Compound & Space group & Case & Method & Remark & Result \\
\hline
Cs$_2$I$_3$Rb & P$\bar{3}$m1 & on the lattice of Cs2RbBr3 & HSE06 & - & mean nearest-neighbour distance 3.590 Å; average I-site bond length (6 nearest neighbors) 3.615 Å \\
CrInO$_2$ & R$\bar{3}$m & +1.5% biaxial strain in the (11-20) plane, other dimensions held & r²SCAN & - & mean nearest-neighbour distance 2.081 Å; shortest In–neighbor distance in the first coordination shell 2.292 Å; longest In bond length in the first coordination shell 2.292 Å \\
Cu$_5$In & C2/m & +3% biaxial strain in the (001) plane, other dimensions held & r²SCAN & - & mean nearest-neighbour distance 2.604 Å; shortest Cu–neighbor distance in the first coordination shell 2.582 Å; longest Cu bond length in the first coordination shell 3.041 Å \\
LuTaO4 & I41/a & - & r²SCAN & doubtful: two programs disagree under PBEsol & mean nearest-neighbour distance 1.948 Å \\
Na$_2$Pb$_2$S$_3$ & C2/m & +1.5% uniaxial strain along [001], other dimensions held & r²SCAN & - & mean nearest-neighbour distance 2.693 Å; shortest S–neighbor distance in the first coordination shell 2.673 Å; longest S bond length in the first coordination shell 3.064 Å \\
Cd$_3$S$_2$Te$_4$Zn$_3$ & P3m1 & +2.25% shear strain between [1-100] and [0001] & HSE06 & - & mean nearest-neighbour distance 2.589 Å; shortest Cd–neighbor distance in the first coordination shell 2.532 Å; longest Cd bond length in the first coordination shell 2.840 Å \\
SrLaCuIn & F-43m & on the lattice of SrLaAuIn & r²SCAN & - & mean nearest-neighbour distance 3.375 Å; average Cu-site bond length (8 nearest neighbors) 3.375 Å \\
AlIn$_3$PSb$_3$ & R3m & on the lattice of Ga3AlPSb3 & r²SCAN & - & mean nearest-neighbour distance 2.534 Å; average In-site bond length (4 nearest neighbors) 2.629 Å \\
GeMg$_3$Pt$_3$ & R$\bar{3}$m & on the lattice of Mg3Rh3Ge & r²SCAN & - & mean nearest-neighbour distance 2.602 Å; average Pt-site bond length (12 nearest neighbors) 2.764 Å \\
Hg5SeTe4 & Imm2 & on the lattice of Cd5SeTe4 & r²SCAN & - & mean nearest-neighbour distance 2.762 Å; average Hg-site bond length (4 nearest neighbors) 2.804 Å \\
BeCd2Te3 & P3m1 & +2.4% biaxial strain in the (0001) plane, other dimensions held & r²SCAN & - & mean nearest-neighbour distance 2.678 Å; shortest Cd–neighbor distance in the first coordination shell 2.825 Å; longest Cd bond length in the first coordination shell 2.848 Å \\
MgZnTe2 & R3m & +1.5% biaxial strain in the (0001) plane, other dimensions held & r²SCAN & - & mean nearest-neighbour distance 2.711 Å; shortest Zn–neighbor distance in the first coordination shell 2.669 Å; longest Zn bond length in the first coordination shell 2.728 Å \\
Ac$_2$Lu$_2$STe$_5$ & Cm & -2.4% biaxial strain in the (010) plane, other dimensions held & r²SCAN & - & mean nearest-neighbour distance 2.955 Å; shortest Te–neighbor distance in the first coordination shell 2.863 Å; longest Te bond length in the first coordination shell 3.520 Å \\
NiRuTaW & Pmmm & on the lattice of WMoRuNi & r²SCAN & - & mean nearest-neighbour distance 2.688 Å; average Ta-site bond length (12 nearest neighbors) 2.692 Å \\
AsBaISr & R3m & on the lattice of BaSrSbI & HSE06 & - & mean nearest-neighbour distance 3.381 Å; average As-site bond length (6 nearest neighbors) 3.276 Å \\
As$_4$SnTl$_2$Zn & I$\bar{4}$2m & on the lattice of ZnTl2SnP4 & r²SCAN & - & mean nearest-neighbour distance 2.458 Å; average As-site bond length (4 nearest neighbors) 2.534 Å \\